Calculated properties

Calculations on the (100) surface of sodium aluminum silicide NaAlSi [No. 129] (film 6.2 angstroms in thickness) with PET-OMAD-S (machine-learned potential) yield an E_surf of 0.7 J m⁻².

Calculations on the neutral Mn vacancy (V_Mn) (4-fold site) in yttrium manganese oxide YMn7O12 [No. 204] (supercell size: 40 atoms) with BEEF-vdW (remark: not the ground state) yield a D(E) averaged from about 0.4 eV below to about 0.4 eV above E_F of 0.229 states/eV per atom, a spin polarization near the Fermi level of 65.54 %, a total magnetization of the cell of 49 Bohr magnetons and a max. atomic spin moment m_s of 3.849 Bohr magnetons.